Simulation summary

unsupported (001) thin film of brookite-phase TiO2 with 2 cation layers, indices based on a 9.2 × 5.4 × 5.1 Å unit cell, bare surfaces
functional: PBEsol on r²SCAN+rVV10 geometries
remark: not checked against measurements; the film left that phase as it relaxed, and what it became depends on the search; these methods wrongly put other TiO2 phases below rutile
energy relative to bulk rutile (P42/mnm): 444.3 meV per cation